r2SCAN+rVV10 with HSE06 band edges gives Pnma SnSe(100) on R-3m RbDyO2(10-14) (remark: 4f levels left out) a valence offset (film less substrate) of 1.71 eV and a conduction offset (film less substrate) of -2.34 eV.